r²SCAN run on monoclinic SnZrO4 (P2/c) finished: stabilization energy due to electron self-trapping = 0.28 eV, energy of the self-trapped electron level below the conduction band edge = 1.45 eV, EST (electron localised on a metal or metalloid) = 0.28 eV
r²SCAN run on hexagonal GaScO3 (P63cm) (remark: no self-trapped carrier was found) finished: stabilization energy due to electron self-trapping = 0.00 eV
r²SCAN run on zircon-type VLuO4 finished: stabilization energy due to electron self-trapping = 0.24 eV, energy of the self-trapped electron level below the conduction band edge = 1.09 eV
r²SCAN run on orthorhombic Mo3Al2O12 (Pbcn) finished: stabilization energy due to electron self-trapping = 0.87 eV, energy of the self-trapped electron level below the conduction band edge = 2.07 eV, EST (electron localised on a metal or metalloid) = 0.87 eV
r²SCAN run on tetragonal CuNaO (I4/mmm) (remark: no self-trapped carrier was found) finished: stabilization energy due to electron self-trapping = 0.00 eV
r²SCAN run on hexagonal Bi2Si3O9 (P63/m) finished: stabilization energy due to electron self-trapping = 0.46 eV, energy of the self-trapped electron level below the conduction band edge = 1.81 eV
r²SCAN run on hexagonal GaLuO3 (P63cm) (remark: no self-trapped carrier was found) finished: stabilization energy due to electron self-trapping = 0.00 eV
r²SCAN run on scheelite-type MoBaO4 finished: stabilization energy due to electron self-trapping = 0.88 eV, energy of the self-trapped electron level below the conduction band edge = 1.95 eV